compound  system  method  remark  result
amorphous Si3N4 with 4.3 NH2 and 4.3 NH per nm²  reaction RuO4 → RuO4* (in which the surface's Si-N bond parts) at a full inhibitor layer of methanesulfonic acid (bound by MeSO3H + NH2* → CH3SO3* + NH3; 3.4 per nm²), 1.16 nm² cell  optB88-vdW//r2SCAN+rVV10  not checked against measurements; a structure isn't fully relaxed; from a constrained structure, not a true saddle; its edge-sharing tetrahedra may be unusually reactive; its electronic state is in doubt; one patch of a glass that a learned potential made; other bonds change too; the slab has a lower form  transition-state energy (relative to the separated reactants) 5.08 eV; activation barrier (from the adsorbed state) 5.70 eV; shift of the transition-state energy by the inhibitor (inhibited less uninhibited surface, each at its best site) 4.90 eV
a-SiO2 with a surface OH coverage of 4.1 per nm²  reaction O-[C6H12BO2]* + MoCl5 → O-MoCl4* + [C6H12BO2]Cl at a full inhibitor layer of pinacolborane (bound by HBpin + H* → BC6H12O2* + H2; 2.8 per nm²), 1.45 nm² periodic slab model  rev-vdW-DF2//r2SCAN+rVV10  not checked against measurements; one patch of a glass that a learned potential made; the reference layer relaxed to a lower form; the slab has a lower form  transition-state energy (relative to the separated reactants) 1.60 eV; activation barrier (from the adsorbed state) 2.18 eV; reaction energy (from the separated reactants to the adsorbed products) 0.95 eV; reaction energy (from the separated reactants to the separated products) 0.59 eV
hydroxylated m-ZrO2(-111) surface (4.5 bridging OH/nm²)  reaction O-H* + Ru(tmm)(CO)3 → O-Ru(CO)3(tmm·H)* (Ru(tmm)(CO)3 = tricarbonyl(trimethylenemethane)ruthenium) at a full inhibitor layer of aniline (bound by aniline + OH* → C6H6N* + H2O; 2.3 per nm²), less one molecule per cell,, 1.33 nm² periodic slab model  r2SCAN+rVV10  not checked against measurements; other bonds change too  transition-state energy (relative to the separated reactants) 0.11 eV; activation barrier (from the adsorbed state) 1.09 eV; shift of the transition-state energy by the inhibitor (inhibited less uninhibited surface, each at its best site) -0.11 eV; reaction energy (from the separated reactants to the adsorbed products) -0.19 eV
amorphous HfO2 with 6.7 OH per nm²  reaction O-H* + HfCp(NMe2)3 → O-Hf(C5H5)(NMe2)2* + HNMe2 (HfCp(NMe2)3 = (cyclopentadienyl)tris(dimethylamido)hafnium) at a full inhibitor layer of butyltrihydroxysilane (bound by Si(nBu)(OH)3 + OH* → SiC4H11O3* + H2O; 4.2 per nm²), less one molecule per cell,, 1.19 nm² cell  r2SCAN+rVV10  not checked against measurements; a lower path may exist; from a constrained structure, not a true saddle; one patch of a glass that a learned potential made; the reference layer relaxed to a lower form  transition-state energy (relative to the separated reactants) 3.51 eV; activation barrier (from the adsorbed state) 4.44 eV; shift of the transition-state energy by the inhibitor (inhibited less uninhibited surface, each at its best site) 5.24 eV
Si2N2O (amorphous)  reaction Si-N + HF → Si-F + H-N of one molecule with one Si-N bond, attack on the Si of an SiN4 unit at one 1.75 Å bond chosen for a low saddle point, leaving N shared by 3 Si at 115° and 154° to that bond  PBE0-D3(BJ) on r2SCAN+rVV10 geometries  barely checked against measurements; a learned potential made the glass; probably about 0.2 eV too low, to judge by coupled cluster on molecules; the attacked bond doesn't fully break  transition-state energy (relative to the free gas and the empty glass) 0.10 eV; activation barrier (from the molecule's lowest state beside the bond) 0.39 eV
bare W(110)  reaction Mo(C6H6)2 → C12H11Mo* + H* (by C-H scission), 1.13 nm² cell  rev-vdW-DF2//r2SCAN+rVV10  r2SCAN+rVV10 missed its lab check on barriers; a structure isn't fully relaxed; crowded by its periodic images  transition-state energy (relative to the separated reactants) -3.19 eV
Al2O3 (amorphous)  reaction Al-O + HF → Al-F + H-O of one molecule with one Al-O bond, lowest of all such bonds tested  rev-vdW-DF2 on r2SCAN+rVV10 geometries  barely checked against measurements; a learned potential made the glass; probably about 0.2 eV too low, to judge by coupled cluster on molecules; the search is unsure in glasses with a metal; the molecule may have easier ways to react  transition-state energy (relative to the free gas and the empty glass) -0.41 eV
clean ruthenium (0001) surface  reaction Hf(MeCp)2Me(OMe) → C14H19HfO* + H* (by C-H scission; Hf(MeCp)2Me(OMe) = methoxo(methyl)bis(methylcyclopentadienyl)hafnium) at a full inhibitor layer of ethanol (bound by EtOH → C2H5O* + ½ H2; 5.7 per nm²), 1.57 nm² periodic slab model  r2SCAN+rVV10  not checked against measurements; an unconfirmed saddle  transition-state energy (relative to the separated reactants) 0.97 eV; activation barrier (from the adsorbed state) 1.56 eV; shift of the transition-state energy by the inhibitor (inhibited less uninhibited surface, each at its best site) 3.29 eV